rev-vdW-DF2 run on substitutional B at a lattice site 4.0 Å below the ferromagnetic Ni(111) surface finished: perpendicular height of boron measured from the outermost atoms of the clean surface = -4.22 Å, off-site relaxation distance of boron = 0.40 Å, d_min(B–Ni) = 2.15 Å, Bader charge of the boron atom = -0.10 e, shift in the total slab moment = -2.0 μB, Δr_max (host atoms) = 0.16 Å
rev-vdW-DF2 run on interstitial B beneath the Si-terminated (011) surface of MnP-type RhSi, with b < a < c, B loading of 1.3 atoms/nm², energetically preferred site down to 2.15 Å beneath the surface (remark: metastable, as a structure with a displaced host atom lies lower) finished: perpendicular height of boron measured from the outermost atoms of the clean surface = -2.23 Å, d_min(B–Si) = 2.12 Å, d_min(B–Rh) = 2.13 Å, Bader charge of the boron atom = -0.29 e